Calculated properties

GB diffusion of In in the Σ5 (210)[001] symmetric tilt GB of fcc Ir; PBEsol (remark: the same calculation in r2SCAN missed its lab check); activation energy Q for diffusion parallel to [001], incl. any defect formation: 3.31 eV; activation energy Q for diffusion parallel to [1$\bar{2}$0], incl. any defect formation: 3.46 eV; activation energy difference relative to bulk diffusion, along the easiest direction: -0.97 eV; Q$_{gb}$,min − Q$_{bulk}$ + E$_{seg}$: -2.15 eV
C diffusion along the coincidence interface of Ru(0001) with Ta-terminated WC-type TaN(0001), 16:13 lattice match, 13.9° rotation, strains of 2.2% and 2.2% in TaN; r²SCAN (remark: this method missed its lab check; an idealized interface; metastable, as the host can rebuild around the defect); activation energy Q for diffusion parallel to [2$\bar{1}$$\bar{1}$0], incl. any defect formation: 2.88 eV; activation energy Q for diffusion parallel to [01$\bar{1}$0], incl. any defect formation: 2.88 eV; activation energy difference relative to bulk diffusion, along the easiest direction: 1.42 eV; Q$_{gb}$,min − Q$_{bulk}$ + E$_{seg}$: -0.93 eV